DFT results

With OFR2, we obtain for a Mg dopant on an In site (MgIn) in tetragonal AuAgIn in I4mm, tetragonal (Mg doping level: 20%) a density of states within about 0.4 eV of the Fermi level of 0.298 states/eV per atom.
Calculations on a neutral vacant Sc site (VSc) (6-fold site) in monoclinic Sc2RhGeSi in C2/m, monoclinic (supercell size: 30 atoms) with DFT-HSE06 yield a density of states within about 0.4 eV of the Fermi level of 0.370 states/eV per atom.
Calculations on monoclinic CaLa3InSnGe4 in Pm, monoclinic with MS2 yield a density of states within about 0.4 eV of the Fermi level of 0.431 states/eV per atom.
With DFT-PBEsol, we obtain for a Ge dopant on a C site (GeC) in hexagonal LaCo3CuC in P6/mmm, hexagonal (1/6 substitution) a density of states within about 0.4 eV of the Fermi level of 0.980 states/eV per atom.
Calculations on a Sr dopant on a La site (SrLa) (6-fold site) in trigonal La3Pt9AlB2 in P-3m1, trigonal (1/6 substitution) with DFT-HSE06 yield a density of states within about 0.4 eV of the Fermi level of 0.153 states/eV per atom.
With SCAN, we obtain for orthorhombic Sc4Sn2S7N in Immm, orthorhombic (two widely spaced dopants) (remark: doubtful: the average over energy may be far from the value at the Fermi level itself, and can even change the other way) a density of states within about 0.4 eV of the Fermi level of 0.231 states/eV per atom.
With rMS-RPBEl, we obtain for a Ni dopant on a Pd site (NiPd) in cubic PdCuAl2 in Fm-3m, cubic (1/8 substitution) a density of states within about 0.4 eV of the Fermi level of 0.205 states/eV per atom.
Calculations on neutral antisite Se on the S sublattice (SeS) (site 3 of 6) in trigonal Pt2S3Se in P3m1, trigonal (supercell size: 36 atoms) with rVV10 yield a density of states within about 0.4 eV of the Fermi level of 0.196 states/eV per atom.